Computed values

[r2SCAN+rVV10 on rescaled rev-vdW-DF2 geometries] outward diffusive transport of Cl at the mixed Al–Rh termination of RhAl(110), 1.3 Cl atoms/nm² coverage, out of the favoured site 2.15 to 4.3 Å below the surface into the favoured surface site (remark: not checked against measurements; the saddle leads to a state with a displaced host atom; not the effective barrier, as the route passes a lower minimum that would trap the atom): energy of the saddle point relative to the starting site, without zero-point energy = 0.03 eV
[HSE06 on r2SCAN geometries] amorphous Ga2O3, O atom (bonded to 3 Ga; 3.94 Å from the defect) at interstitial H (charge -1; as H on metal; nearest metals Ga at 1.6 Å, Ga at 1.8 Å, Ga at 2.8 Å, Ga at 2.9 Å and Ga at 3.0 Å) (remark: such values missed their lab check; a learned potential made the glass; usually not the lowest form at this charge): electric quadrupole coupling constant C_Q of the O-17 nucleus = 6.63 MHz
[r2SCAN+rVV10//rev-vdW-DF2] reaction Rh(CH2CHCHCH2)(Cp)* → Rh(cyclo[CCHCHCHCH])(CH2CHCHCH2)* + H* on Rh(111) precovered with 10.2 O per nm², slab area 1.57 × 10⁻¹⁴ cm² per cell (remark: the same calculation in rev-vdW-DF2 missed its lab check on clean surfaces' barriers; an adsorbate's ring lies on the surface, and has nearly left its metal; only an estimate, as no saddle converged; the slab's lower magnetic state isn't used): forward barrier Ea,fwd, referenced to the adsorbed reactant = 0.82 eV
[RPBE//r2SCAN+rVV10] clean Ge(001) 2×1, reaction SiH4(g) → SiH3* + H* (dissociative adsorption; SiH3 goes to the Ge atom and H to the B atom) at the two atoms of one dimer (bare Ge and bare B), slab model with a 2.56 nm² lateral cell (remark: r2SCAN+rVV10 missed its lab check on barriers; a higher saddle may lie on the way; the saddle covers only a later part of the step): barrier height with respect to the start of the path = 0.04 eV, ETS relative to separated reactants = 0.00 eV
[PBEsol on HSE06 geometries] HfZrO4 (Pc), Al on Hf's site next to interstitial H, polar orthorhombic phase, Hf and Zr in alternate (001) planes, charge -1, spin 1/2, about C1 symmetry (remark: this charge is never the stable one): total aluminum spin population = 0.00 electrons, total hydrogen spin population = 0.00 electrons, total hafnium spin population = 0.13 electrons, total oxygen spin population = 0.30 electrons, total zirconium spin population = 0.56 electrons
[LAK on r2SCAN geometries] amorphous In-Ga-Zn oxide (In:Ga:Zn = 2:3:1), In atom (bonded to 5 O at 2.04 to 2.32 Å), defect-free, quenched sample 4 (remark: such values missed their lab check, which had only other elements; a learned potential made the glass): ¹¹⁵In nuclear quadrupole coupling constant (C_Q) = -53 MHz
[hybrid DFT (HSE06)] amorphous ZrO2 film on amorphous Al2O3, O atom (bonded to 3 Zr at 2.12 to 2.26 Å; 4.5 Å from the defect's centre; 3.6 Å into the amorphous ZrO2 from the other interface) at an O vacancy (charge +2; 4.1 Å into the amorphous ZrO2 from the interface) in a stack (remark: one small model of the interface; includes a wider rearrangement of the stack): q_IAO(O) in the ground state = -0.83 e
[PBE0-D3(BJ)//ωB97X-D3(BJ)] gas-phase dissociative ionization e⁻ + SiF(NMe2) → SiF + NMe2⁺ (rearranged) + 2 e⁻ (remark: not checked against measurements): Eth (thermochemical, 0 K) = 9.92 eV
[HSE06 (partly with r2SCAN force constants) + T-matrix] wurtzite BeO (P63mc), P on O's site, charge -1 (remark: not checked against measurements; the defect's scattering is probably a little low; a charged defect's resonance can depend on the cell's size; the change in the bonds probably reaches beyond the atoms calculated): lowest frequency of resonant phonon scattering, identified from phase shifts, sharp or broad = 7.8 THz
[DFT (PBEsol)] Re_5 adsorbed on pristine β-Mo2N(001), most stable three-dimensional or standing geometry: min. d(Re–Re), intracluster = 2.43 Å, minimum distance to surface N atoms = 2.03 Å, Bader net charge on the supported cluster (positive = electron-deficient) = -0.30 e, net Hirshfeld spin moment of the cluster = 0.0 Bohr magnetons, E_adh, frozen free-cluster reference (positive = bound) = 15.99 eV
[ωB97X-D3(BJ)] reactant complex (RC) of Ti(N(CH3)2)4 + H2O2 → Ti(N(CH3)2)3(OOH) + HN(CH3)2, a gas-phase protolysis, spin-zero state: distance between the Ti and N atoms whose bond is broken in the reaction = 1.94 Å, Mayer bond order of the Ti–N bond broken in the reaction = 0.79, distance between the H and O atoms whose bond is broken in the reaction = 0.99 Å, Mayer bond order of the H–O bond broken in the reaction = 0.92, Ti-O bond distance (bond that forms during the reaction) = 3.46 Å, Ti-O MBO (bond formed on reaction) = 0.12
[DFT (r2SCAN)] amorphous indium zinc oxide with an atomic In:Zn ratio of 1:2, H atom (neighbours Zn at 1.62 Å (which has 3 O), Zn at 1.63 Å (3 O); nearest O at 2.63 and 2.84 Å) at an O vacancy holding one H (charge -1; as H on metal; the missing O was bonded to 3 Zn; nearest metals Zn at 1.7 Å, Zn at 1.7 Å, Zn at 2.8 Å, Zn at 3.1 Å and In at 3.1 Å) (remark: such values missed their lab check, which had only other elements; a learned potential made the glass; it may ionize in a larger cell; metals trap two of the electrons, and in HSE06 such forms are almost never as stable as charge +1; includes a lasting rearrangement of the glass): ²H quadrupolar coupling constant (C_Q) = 0.058 MHz, EFG asymmetry parameter η = 0.82
[DD-RSH-CAM] MgZnO2 (Pmc21), interstitial Ta, an ordered alloy (remark: this charge state isn't settled): r_min(Ta–O), charge state q = +5 = 1.97 Å, r_min(Ta–O), charge state q = +1 = 1.92 Å
[HISS] H_i in the interface region of Al2O3 on In-terminated InAs(001), 2.1 Å into the InAs from interface 2, the lower cation-terminated (001) face of InAs against Al2O3, bonded to 1 As at charge +1, bonded to 1 In at charge -1, Fermi level at the VBM of InAs, against H2 molecules (remark: one site in one model; includes a wider rearrangement of the stack; a charge may be bound only by the small cell; not checked against measurements): defect formation energy E_f for q = 0 = 0.82 eV
[r2SCAN+rVV10] pristine Ru(0001) slab, band of the bend of CH bonded to two C and Ru (the 5th highest in wavenumber of 7 such; one mode per cell) at the reacting site after the step C5H5* → C5H4* + H* (earlier: Cp is adsorbed alone), computational cell 1.0 nm² in area (remark: not checked against measurements; the product may have lower forms): infrared intensity per cell for polarization perpendicular to the surface = 0.0 km/mol
[HSE06 on r2SCAN geometries] amorphous In-Ga-Zn-O (In:Ga:Zn = 3:1:1), O atom (bonded to 3 In and 1 Zn; 2.88 Å from the defect) at an O vacancy holding one H (charge -1; as H on metal; the missing O was bonded to 3 In and 1 Ga; nearest metals Ga at 1.6 Å, In at 1.8 Å, In at 2.3 Å, In at 2.7 Å and In at 3.4 Å) (remark: such values missed their lab check; a learned potential made the glass; metals trap two of the electrons, and in HSE06 such forms are almost never as stable as charge +1): electric quadrupole coupling constant C_Q of the O-17 nucleus = 2.93 MHz
[DFT (r2SCAN)] amorphous gallium zinc oxide with an atomic Ga:Zn ratio of 5:1, Ga atom (neighbours O at 1.81, 1.83 and 1.85 Å; H at 1.67 Å; nearest metal Ga at 2.83 Å; 1.67 Å from the defect) at an O vacancy holding two H (charge +2; as one H on metal and a hydroxyl; the missing O was bonded to 3 Ga; nearest metals Ga at 1.8 Å, Ga at 1.8 Å, Ga at 2.5 Å, Ga at 3.3 Å and Ga at 3.4 Å) (remark: not checked against measurements; a learned potential made the glass; without the cell's charged background, about 0.2 eV higher per unit of positive charge; with the core hole its sign may differ): Ga 1s binding energy shift without final-state effects, relative to the Ga average in the defect-free film = 0.94 eV, initial-state contribution to the Ga 1s binding energy shift, referenced to the same atom with no defect present = 0.86 eV
[DFT (r2SCAN)] bare MgO(100) modified by 2:1 F-for-O replacement (0.7/nm²), recoil ejection of MgF from the surface, collective outward-normal kick to MgF including bridging ligands, 4 Mg-O, 1 Mg-F and 1 F-Mg surface bonds, Mg 1.41 Å below the highest atom, 1.41 nm² cell, 0 K: pre-kick mean Mg-O bond length to the surface = 2.17 Å, Mg–F bond length to the surface before the recoil = 2.36 Å, F–Mg bond length to the surface before the recoil = 2.05 Å, Mg–F distance inside the group before the recoil kick = 2.04 Å, net charge of the group from Bader analysis before the impulse = 0.81 e, initial Bader charge of the Mg recoil atom = 1.70 e
[optB88-vdW on rev-vdW-DF2 geometries] bare wurtzite ZnO(10-10), ordered monolayer of the thiol C11H25NS (R-SH → RS* + H*, R = 11-aminoundecyl, H* on a surface anion), 2.98 molecules per nm², 1 per cell (remark: not checked against measurements): reaction energy per molecule relative to the uncoated surface and gas-phase molecules (negative = favorable) = -3.28 eV
[rev-vdW-DF2] CH3CH2OH(ads) → CH2CH2OH(ads) + H(ads) on Mo(110) at a CH2CHCH2 precoverage of 2.7 nm⁻², slab area 1.12 × 10⁻¹⁴ cm² per cell (remark: not checked against measurements): ΔE_rxn (species adsorbed separately) = -0.36 eV
[LAK on r2SCAN geometries] amorphous In-Ga-Zn-O (In:Ga:Zn = 1:3:2), Zn atom (bonded to 5 O at 1.97 to 2.27 Å), pristine, quenched model 6 (remark: such values missed their lab check; a learned potential made the glass): ⁶⁷Zn quadrupolar coupling constant C_Q = 23.2 MHz
[DFT (LDA)] antipolar orthorhombic Pbca Hf0.5Zr0.5O2 with cation fractions of 6.25% aluminum and 6.25% tantalum, epitaxially strained to the (001) plane of the polar phase at +2% biaxial strain, in its own lowest-energy orientation, single Hf14Zr14Al2Ta2O64 SQS (remark: not checked against measurements): energy difference with respect to the film in the monoclinic phase = 75.9 meV per formula unit
[DFT (r2SCAN)] amorphous gallium zinc oxide with an atomic Ga:Zn ratio of 1:5, O atom (bonded to 1 Ga and 2 Zn; to 1 Ga and 3 Zn without the defect; 2.64 Å from the defect) at an O vacancy (charge +2; the missing O was bonded to 1 Ga and 3 Zn; nearest metals Ga at 2.0 Å, Zn at 2.1 Å, Zn at 2.6 Å, Zn at 2.7 Å and Ga at 3.2 Å) (remark: not checked against measurements; a learned potential made the glass; without the cell's charged background, about 0.2 eV higher per unit of positive charge; with the core hole its sign may differ): O 1s binding energy shift without final-state effects, relative to the O average in the defect-free film = 0.04 eV, initial-state contribution to the O 1s binding energy shift, referenced to the same atom with no defect present = -0.26 eV
[DFT (r2SCAN)] single Mo interstitial in densified amorphous SiO2, charge state q = +1, arithmetic mean over cells (remark: not checked against measurements; the glass is a bond-switching model; an electronic state is unsure): migration barrier over 10 Å from the lowest-energy site = 1.34 eV